Crystal & Symmetry & Theory & Remark & G$_{iso}$ [GPa] & E$_{iso}$ [GPa] & ν (polycrystalline) & Elastic modulus C$_{11}$ [GPa] & Elastic modulus C$_{12}$ [GPa] & Elastic modulus C$_{13}$ [GPa] & experiment \\
\hline
wurtzite CdSe & P63mc & r²SCANh & - & 15.3 & 41.9 & 0.367 & 74.1 & 44.9 & 38.0 & shear modulus = 15.3 GPa, Young's modulus = 50 GPa, Poisson's ratio = 0.37, C11 = 74.1 GPa, C12 = 45.2 GPa (hexagonal, point group 6mm, single crystal), C13 = 39.3 GPa (single crystal, 298 K) \\
rubidium tetrachlorocuprate & Cmce, no. 64 & rVV10 & - & 8.18 & 21.7 & 0.328 & 49.0 & 14.9 & 14.8 & - \\
B2 MgAg & - & BLYP & - & 23.4 & 61.7 & 0.319 & 72.3 & 49.2 & 49.2 & C11 = 85.35 GPa (beta', single crystal, 200 K), C12 = 56.35 GPa (beta', single crystal, 300 K) \\
hauerite (manganese disulfide) & Pa-3, no. 205 & r²SCAN+D3 & D3 may have made this false & 41.3 & 103 & 0.248 & 129 & 37.5 & 37.5 & - \\